{"formula": "GeH4 adsorbed on Ge(100)-(2×1), with one OH and one H on each dimer, and every OH on the same side of the row", "case": "coverage 0.78 per nm², intact", "xc": "r²SCAN+rVV10", "adsorbate charge state from Bader charge analysis (net charge, electron gain negative) [e]": 0.01, "VL shift upon adsorption [eV]": 0.01}
{"formula": "CH₃C(CH)(CH₂)NH₂ adsorbed on the Pt(111) surface", "xc": "rev-vdW-DF2", "sum of net atomic Bader charges over the adsorbate [e]": 0.10, "ΔΦ (after minus before adsorption) at one adsorbate per 1.29 nm² [eV]": -1.20, "highest harmonic vibrational frequency of the adsorbate [cm⁻¹]": 3375}
{"formula": "RhCl adsorbed on the Al(CH₃)-precovered (6.9 nm⁻²), Al/Rh-terminated RhAl(110) surface", "case": "simulation cell of 1.01 nm² in the surface plane", "xc": "rev-vdW-DF2", "remark": "an adsorbed state may be short-lived", "sum of net atomic Bader charges over the adsorbate [e]": -2.39, "change in surface work function after adsorption [eV]": 0.82, "highest harmonic vibrational frequency of the adsorbate [cm⁻¹]": 304}
{"formula": "cyclo[CCCH2CHCHCHCHCH] adsorbed on Rh(100)", "xc": "rev-vdW-DF2", "sum of net atomic Bader charges over the adsorbate [e]": -0.46, "ΔΦ (after minus before adsorption) at one adsorbate per 1.16 nm² [eV]": -0.87, "highest harmonic vibrational frequency of the adsorbate [cm⁻¹]": 3037}